According to GGA-PBE, GeSiC2 [P-4m2, tetragonal] (biaxial ε∥ = -2.25%, (001) plane) has an electron effective mass of 0.31 m_e.
According to GGA-PBE, calcite-type NaNO3 (biaxial ε∥ = -1%, (0001) plane) has a theoretical smallest direct gap of 3.264 eV.
At the r²SCAN level, TaLaMg2O6 [C2/m, monoclinic] shows an electron effective mass of 0.59 m_e.
At the MACE-MPA-0 (machine-learned potential) level, NbAs [I4_1md, tetragonal] shows a formation energy of -0.65 eV/atom.